Calculated properties

1. hexagonal Cd(0001)/hexagonal CdSe(0001)A: r2SCAN+rVV10 shortest film–substrate distance 2.99 Å, interface dipole -0.52 eV
2. hexagonal C(0001)/trigonal HfSe2(0001): r2SCAN+rVV10 shortest film–substrate distance 3.48 Å, interface dipole -0.79 eV
3. hexagonal MoP(10-10)/tetragonal AgYTe2(001): r2SCAN+rVV10 shortest film–substrate distance 2.62 Å, interface dipole 0.86 eV
4. D8m W5Si3(110)/cubic SrCl2(110): r2SCAN+rVV10 shortest film–substrate distance 2.61 Å, interface dipole 1.88 eV
5. cubic TiC(100)/orthorhombic Ca2Si(100): r2SCAN+rVV10 shortest film–substrate distance 2.55 Å, interface dipole 1.98 eV
6. P6/mmm La10Si8O3(10-10) on C2/c SnNb2O6(100): r2SCAN+rVV10 shortest film–substrate distance 2.34 Å, interface dipole -1.32 eV
7. C2/m NbAs2(20-1) on Pna21 BiInO3(100): r2SCAN+rVV10 shortest film–substrate distance 1.80 Å, interface dipole 0.36 eV
8. trigonal SiTe2(01-11)/antiferroelectric PbZrO3(011): r2SCAN+rVV10 shortest film–substrate distance 1.59 Å, interface dipole -0.27 eV